* MgZn₅ (#155): r2SCAN meta-GGA volume 15 Å³ per atom
* HfCdGa₂ (#123): DFT-LDA formation energy -0.3 eV per atom
* Pd₉InSb₂ (#164), +4.5% shear, axes [0001] and [11̄00]: HSE06 hybrid DFT calculated band gap 0.0 eV
* Cu₂MnSiSe₄ (#121), lattice parameters set to Cu₂CdSiSe₄ values: SCAN largest spin moment on one atom 4.419 μB
* InAl₃P₃Sb (#38): r2SCAN meta-GGA (remark: doubtful: the gap is so narrow that the bands may be inverted) mean electron effective mass 0.31 electron masses
* AlSb (F-43m), +0.8% biaxial strain in the (110) plane: N12-SX calculated band gap 1.8 eV [expt.: unstrained AlSb (F-43m): band gap = 1.62 eV (300 K)]
* CTiV (P3m1), 1 + 1 superlattice: HSE06 hybrid DFT density of states within about 0.4 eV of the Fermi level 0.646 states/eV per atom
* SiAsS (#2), uniaxially strained by +2.4% along [100]: DD-r2SCANH calculated band gap 2.2 eV
* BaRh₂GeAs (#42): PET-OMAD-S (machine-learned potential) volume 21 Å³ per atom
* B₂NP (#115), at 6 GPa: HSE06 hybrid DFT calculated smallest direct gap 2.183 eV
* CaYS2 (P63/mmc): MS2 (remark: doubtful: it includes the strain energy of another functional's geometry) formation energy -2.2 eV per atom
* Zn2PN3 (Cmc21), +1% uniaxial strain along [100]: r2SCAN meta-GGA volume 10 Å³ per atom
* Ta4NbW (C2/m), +1.6% biaxial strain in the (010) plane: DFT (PBEsol) calculated band gap 0.0 eV
* Sr₂NF (#166), lattice parameters set to Ba₂NF values: DD-r2SCANH calculated band gap 2.8 eV
* ordered MgSe₀.₅Te₀.₅ (#123): TASK hole mass (harmonic mean over directions) 0.412 m_e
* NbWB₂ (#26): HSE06 hybrid DFT density of states within about 0.2 eV of the Fermi level 0.307 states/eV per atom
* K₃RbCdAs₂ (#160): r2SCAN meta-GGA density 2.785 g/cm³, mean distance to the nearest neighbour 3.007 Å, lattice constant a 5.884 Å, lattice constant c 27.74 Å, mean distance from the Cd site to its 2 nearest neighbours 2.485 Å
* CsKSe (#131): DFT (PBEsol) formation energy -1.1 eV per atom
* FrK3F4 (Cmmm): DFT (PBEsol) (remark: without LO-TO splitting) highest zone-center phonon frequency 272 cm⁻¹
* SrY2Al9 (R-3m): TM formation energy -0.3 eV per atom
* TbSCl (#129): PBEsol+U net magnetic moment 2.0 μB per atom
* Mg3Pd6Ag2Au (C2/m), +1.6% biaxial strain in the (001) plane: r2SCAN meta-GGA lattice constant a 9.590 Å, lattice constant b 5.938 Å, lattice constant c 6.838 Å, density 9.639 g/cm³, mean distance to the nearest neighbour 2.760 Å, shortest distance from Ag to its first shell of neighbours 2.753 Å
* InGaSbAs (#6): r2SCAN meta-GGA formation energy -0.3 eV per atom
* SrCaAuP (#216): DFT (PBEsol) (remark: doubtful) mean electronic relative permittivity 28.30, long-wavelength refractive index (mean over directions) 5.320
* Fr₂AgAsCl₆ (#225), +2.4% (001) biaxial strain, out-of-plane dimension fixed: MS-B86bl energy relative to the unstrained cell 3.073 meV/atom, mean in-plane stress, positive in tension 0.723 GPa
* GaAlP2 (P3m1), +1% uniaxial strain along [11-20]: DFT (PBEsol) energy relative to the unstrained cell 0.803 meV/atom, uniaxial stress, positive in tension 1.280 GPa
* Zn3MoN4 (I-42m): DFT-LDA (remark: without LO-TO splitting) highest zone-center phonon frequency 860 cm⁻¹
* V₂PtS₄Se₂ (#12): rVV10 net magnetic moment 0.2 μB per atom
* MgScAgNi (#216): r2SCAN meta-GGA formation energy -0.2 eV per atom
* ScBiO₄ (#15): DFT-LDA calculated band gap 0.8 eV
* RbCo₂P₂ (#139): r2SCAN meta-GGA (remark: without LO-TO splitting) highest zone-center phonon frequency 397 cm⁻¹
* Y₂CF₂ (#164): DFT (PBEsol) volume 14 Å³ per atom